First-principles data

Boltzmann equation in r2SCAN+rVV10 predicts that NbI3Cl (No. 12) has a share of the lattice thermal conductivity that is tunnelling between modes at 300 K by the Boltzmann equation in r2SCAN of 8.04 %, a ratio of the best direction's lattice thermal conductivity to the worst's at 300 K by the Boltzmann equation in r2SCAN of 7.63, a lattice thermal conductivity in its worst direction at 300 K by the Boltzmann equation in r2SCAN of 0.43 W/(m K), a mean width of the phonons, as a share of their frequency, at 300 K by the Boltzmann equation in r2SCAN of 2.83 % and a mean lattice thermal conductivity in r2SCAN with dispersion forces at 300 K of 1.44 W/(m K).

r2SCAN with the gap of VASP's r2SCAN, with independent particles gives GaFeZnO4 (No. 74) (gap: own, wavelength: 248, period: 100, width: 30, height: 150) a film's refractive index n at 248 nm of 2.20 and a film's extinction coefficient k at 248 nm of 0.98.

r2SCAN meta-GGA gives HfBa4O6 (No. 167) a lattice thermal conductivity along a at 300 K by the Boltzmann equation in r2SCAN of 1.99 W/(m K), a lattice thermal conductivity along b at 300 K by the Boltzmann equation in r2SCAN of 1.99 W/(m K), a lattice thermal conductivity along c at 300 K by the Boltzmann equation in r2SCAN of 2.99 W/(m K), a free path beyond which half of the heat is carried at 300 K by the Boltzmann equation in r2SCAN of 16.3 nm, a mean lattice thermal conductivity with one isotope of each element at 300 K by the Boltzmann equation in r2SCAN of 2.33 W/(m K) and a share of the heat-carrying phonons' scattering that is by four-phonon collisions at 300 K by the Boltzmann equation in r2SCAN of 7.8 %.

r2SCAN+rVV10 predicts that an In2BiTe3(105) slab (No. 71) has a surface energy of 0.4 J/m2.

r2SCAN+U gives FeMgGe2O6 (No. 15) a formation energy of -2.1 eV/atom.

r2SCAN+rVV10 predicts that a Dy5Sb2(151) slab (No. 63) has a work function of 3.4 eV.

r2SCANh predicts that ZrBiO4 (No. 2) has an electronic permittivity of 5.25, a lowest optical vibration at Γ of 56 cm⁻¹ and a highest vibration at Γ, with the longitudinal shift of 749 cm⁻¹.

r2SCAN meta-GGA predicts that Zr4CuZn (P4/mcc) has a formation energy of -0.2 eV/atom.

Boltzmann equation in r2SCAN, with Sb's mass set to 300 gives schafarzikite-type MgSb2O4 (temperature: 300, grain: 20, mass of: Sb, mass: 300.0) a mean lattice thermal conductivity in grains of 20 nm at 300 K by the Boltzmann equation in r2SCAN, with one element's mass changed of 1.91 W/(m K).

HSE06 hybrid DFT predicts that tolovkite (IrSbS) (P213) has a calculated band gap of 2.2 eV.

G0W0 from r2SCAN predicts that Nb2B3 (No. 63) has a lifetime of electrons at 2 eV by G0W0 of 12.5 fs, an inelastic mean free path of electrons at 2 eV by G0W0 of 6.8 nm, an inelastic mean free path of electrons at 5 eV by G0W0 of 1.1 nm, a lifetime of holes at 2 eV by G0W0 of 14.6 fs and an inelastic mean free path of holes at 2 eV by G0W0 of 5.3 nm.

Boltzmann equation in r2SCAN gives monoclinic yttrium oxytungstate a share of the lattice thermal conductivity that is tunnelling between modes at 300 K by the Boltzmann equation in r2SCAN of 11.27 %, a ratio of the best direction's lattice thermal conductivity to the worst's at 300 K by the Boltzmann equation in r2SCAN of 1.39, a lattice thermal conductivity in r2SCAN at 300 K in the worst direction of 4.10 W/(m K), a mean width of the phonons, as a share of their frequency, at 300 K by the Boltzmann equation in r2SCAN of 1.93 % and a mean lattice thermal conductivity at 300 K by the Boltzmann equation in r2SCAN of 4.73 W/(m K).

r2SCAN meta-GGA gives a Tl2SeBr2Cl4(112) slab (No. 87) a surface energy of 0.1 J/m2.

r2SCAN meta-GGA predicts that GaZnCa (No. 44) has a volume of 21 Å³/atom.

r2SCAN meta-GGA predicts that Ir6Ca4O19 (No. 197) has a volume of 13 Å³/atom.

r2SCAN meta-GGA predicts that RuBa2TlO6 (No. 12) has a density of 7.73 g/cm³, an energy above competing phases of -15 meV/atom and a cohesive energy of 4.85 eV/atom.

r2SCAN meta-GGA predicts that ordered TiGe0.25Si1.75 (No. 24) has a phonon-limited resistivity at 300 K along the best direction in r2SCAN of 13.24 μΩ cm.

Meep, on r2SCAN+U with the gap of HSE06 predicts that VMnCuO4 (No. 63) has a wire-grid extinction ratio at 193 nm of 25.5 dB and a wire-grid transmittance at 193 nm of 32 %.

r2SCAN meta-GGA predicts that an Au2Mg4Ca(310) slab (No. 136) has a work function of 3.5 eV.

r2SCAN meta-GGA predicts that ZrCaN2 (No. 166) has a lattice thermal conductivity in its best direction at 300 K by the Boltzmann equation in r2SCAN of 14.72 W/(m K).

HSE06 hybrid DFT predicts that ThAlSbO6 (No. 149) has a calculated band gap of 5.8 eV.

HSE06 hybrid DFT predicts that Ca2BiH (P4/nmm) has a net magnetic moment of 0.0 μB/atom.

r2SCAN meta-GGA gives Hf4UN6 (No. 63) a formation energy of -1.9 eV/atom.

r2SCAN+D4, with independent particles predicts that Sb4SiSe4 (No. 164) has a film's extinction coefficient k at 193 nm of 1.62 and a film's refractive index n at 193 nm of 0.90.